Computed values

- monoclinic Li2MnCl4 [C2/m, no. 12]: r²SCAN site magnetic moment (max.) 4.44 Bohr magnetons, saturation magnetisation μ_0M_s 0.00 T, energetic preference for ferromagnetism over the lowest-lying alternative ordering -1 meV per magnetic atom